* Au$_3$Cu$_5$ [Cmmm, orthorhombic], at 12 GPa: r²SCAN density of states within about 0.2 eV of the Fermi level 0.267 states/eV per atom
* EuGe2-type barium disilicide, at 0.5 GPa: HSE03 density of states within about 0.2 eV of the Fermi level 0.222 states/eV per atom, mean Fermi velocity 6.198 10⁵ m/s
* WTaGeSi$_3$ [Cm, monoclinic]: GGA-PBEsol density of states within about 0.2 eV of the Fermi level 0.236 states/eV per atom, shear modulus (Hill average) 163.4 GPa, Young's modulus (Hill average) 386.3 GPa, Drude plasma energy (mean over directions) 4.249 eV, resistivity times mean free path, ρλ (mean over directions) 18.35 10⁻¹⁶ Ω m², Poisson's ratio (Hill average) 0.182
* Ba$_2$AlSi$_3$ [Imm2, orthorhombic]: r²SCAN density of states within about 0.2 eV of the Fermi level 0.483 states/eV per atom, Drude plasma energy (mean over directions) 3.209 eV, resistivity times mean free path, ρλ (mean over directions) 22.60 10⁻¹⁶ Ω m²
* CoPtSi$_4$ [P4/mmm, tetragonal], at 12 GPa: r²SCAN density of states within about 0.2 eV of the Fermi level 0.208 states/eV per atom, Drude plasma energy (mean over directions) 5.365 eV, Drude plasma energy (in the basal plane) 5.472 eV, Drude plasma energy (along c) 5.144 eV, resistivity times mean free path, ρλ (mean over directions) 15.11 10⁻¹⁶ Ω m², resistivity times mean free path, ρλ (in the basal plane) 15.03 10⁻¹⁶ Ω m²
* BaLaAuO$_4$ [I4mm, tetragonal]: r²SCAN density of states within about 0.2 eV of the Fermi level 0.383 states/eV per atom
* TaMo$_2$S$_2$Se$_4$ [P3m1, trigonal]: r²SCAN+rVV10 density of states within about 0.2 eV of the Fermi level 0.476 states/eV per atom
* CaPtSi$_2$ [P6$_3$/mmc, hexagonal], fixed CaNiSi$_2$ cell: GGA-PBEsol density of states within about 0.2 eV of the Fermi level 0.396 states/eV per atom
* Mg$_4$LaZn$_3$ [P4/mmm, tetragonal]: r²SCAN density of states within about 0.2 eV of the Fermi level 0.647 states/eV per atom
* FeSi-type PtAl, strained +2.25% in shear between [110] and [001]: LDA (VWN) density of states within about 0.2 eV of the Fermi level 0.209 states/eV per atom
* LaAg$_2$Al$_3$ [P6/mmm, hexagonal]: r²SCAN+rVV10 density of states within about 0.2 eV of the Fermi level 0.261 states/eV per atom
* NbRh$_5$ [Cmmm, orthorhombic]: LDA (VWN) density of states within about 0.2 eV of the Fermi level 0.834 states/eV per atom